We ran r²SCAN+D3(BJ)+SOC on intermetallic In3Sn(010) (Cm) (11.0 Å film) and found that its work function is 4.01 eV. When a sheet of TiPtSe2Te2 is calculated with DFT (r2SCAN) (remark: doubtful), the work function is 5.07 eV.